MACE-MPA-0 (machine-learned potential) predicts that Rb4Al5In [Imm2] has a highest zone-centre vibration of the computed cell of 297.3 cm⁻¹.